Computed values

KLaZr2O6 (Amm2) by DFT (PBE) (remark: doubtful) → average electron effective mass 0.83 m_e
HfZr3O8 (Pm), -1.2% equibiaxial strain in (001) by DFT (PBE) (remark: doubtful) → average electron effective mass 1.89 m_e